Calculated properties

GGA-PBE predicts that the Lu-Au-Al compound LuAu3Al7 (space group No. 167) (uniaxial [11-20] strain of -0.5%) has a density of electronic states g(E) within roughly 0.4 eV on either side of the Fermi level of 0.197 states/eV per atom, a strain energy per atom of 0.172 meV per atom and a uniaxial tensile stress (negative in compression) of -0.643 GPa.
EAM (force field) predicts that Ti2MoPt (space group Fm-3m) has a mean atomic volume of 16.6 Å3/atom.
PBE+D3 predicts that a two-dimensional (2D) nanosheet of In2SeS (+4.8% uniaxial strain along the shortest lattice vector, other dimensions fixed) has a calculated energy gap of 1.12 eV.
rev-vdW-DF2 gives BiSbS3 (space group No. 156) (in the MoSbS3 lattice) a mean nearest-neighbour (NN) spacing of 2.655 Å and a mean bond length between the Bi site and its 4 nearest neighbours of 2.698 Å.